| formula | space group | case | theory | remark | result |
|---|---|---|---|---|---|
| orthorhombic SnSCNF | Pnma | - | hybrid DFT (HSE06) | - | theoretical energy band gap 3.56 eV |
| rhombohedral Cd3Na2Cl8 | R-3m | - | r2SCAN+rVV10 | - | G 9 GPa; Young's modulus (Y) 24 GPa |
| trigonal CsReP2O8 | P-3 | neutral O vacancy defect, O-rich conditions | DFT (r2SCAN) | - | defect formation enthalpy ΔHf 3.96 eV |
| trigonal Mo2ZrO8 | P-31c | - | r2SCAN+rVV10 | - | magnetic moment 0.00 μB/atom |
| PrIrI | P-3m1 | (0001) surface | r2SCAN+rVV10 | - | vacuum work function 4.76 eV |
| rhombohedral Au3K3Sb2 | R-3m | - | r2SCAN+rVV10 | - | D_calc 6.70 g cm⁻³; ΔE vs. competing phases -31 meV/atom; E_coh per atom 2.96 eV per atom |
| rhombohedral InErTe2 | R-3m | (0001) surface plane | r2SCAN+rVV10 | 4f levels left out | ionization potential 3.84 eV |
| Pd8Bi2Sb | C2/m | - | DFT (r2SCAN) | - | G 24 GPa; Young's modulus (Y) 67 GPa |